Formula  Symmetry  Functional  Formation energy [eV per atom]  experimental value
gadolinium iodide  C2/m, no. 12  r²SCAN+rVV10  -1.6  GdI3 (hexagonal, R-3): formation enthalpy -618 kJ/mol
MgHgSi2P4  I-4, no. 82  r²SCAN+rVV10  -0.3  -